Calculated properties

CaGeTeSe in P2/m
functional: r2SCAN
mean distance from Te to its 6 nearest neighbours: 3.016 Å
mean distance from Se to its 6 nearest neighbours: 3.015 Å

NaSr2AcTe2Se2 in P2/m
functional: HSE06
mean distance from Te to its 6 nearest neighbours: 3.232 Å
mean distance from Se to its 6 nearest neighbours: 3.233 Å

SbTeSe4 in P2/m
functional: r2SCAN
mean distance from Te to its 6 nearest neighbours: 2.959 Å
mean distance from Se to its 6 nearest neighbours: 3.083 Å

SbTe2Se3 in Pm
functional: r2SCAN
mean distance from Te to its 6 nearest neighbours: 3.058 Å
mean distance from Se to its 6 nearest neighbours: 3.164 Å

SrCa2PbTe3Se in Pm
functional: r2SCAN
mean distance from Te to its 6 nearest neighbours: 3.235 Å
mean distance from Se to its 6 nearest neighbours: 3.138 Å

LaIn2BiTe3S in Pm
functional: r2SCAN
mean distance from Te to its 6 nearest neighbours: 3.381 Å
mean distance from S to its 6 nearest neighbours: 3.058 Å

Ca6SeTe5 in C2/m
functional: HSE06
mean distance from Te to its 6 nearest neighbours: 3.175 Å

Sc6Se3Te2O in C2/m
functional: r2SCAN
mean distance from Te to its 6 nearest neighbours: 2.968 Å
mean distance from O to its 6 nearest neighbours: 2.404 Å

La3Y3Bi3Te2Se in Cm
functional: r2SCAN
mean distance from Te to its 6 nearest neighbours: 3.200 Å
mean distance from Se to its 6 nearest neighbours: 3.083 Å

Na2LaBiTe4 in P2/m
functional: r2SCAN
mean distance from Te to its 6 nearest neighbours: 3.241 Å

PoTe3Se8 in P2/m
functional: r2SCAN+D3(BJ)
mean distance from Te to its 6 nearest neighbours: 2.821 Å
mean distance from Po to its 6 nearest neighbours: 2.872 Å

PbSnSeTe in C2/m
functional: r2SCAN
mean distance from Te to its 6 nearest neighbours: 3.194 Å

Pb2Sn2Se2TeS in Cm
functional: r2SCAN
mean distance from Te to its 6 nearest neighbours: 3.196 Å
mean distance from S to its 6 nearest neighbours: 3.001 Å

ScSb3Se4Te2 in Pm
functional: r2SCAN+D3(BJ)
mean distance from Te to its 6 nearest neighbours: 3.113 Å

PbCdSn2Te3Se in Pmmm
functional: r2SCAN
mean distance from Te to its 6 nearest neighbours: 3.157 Å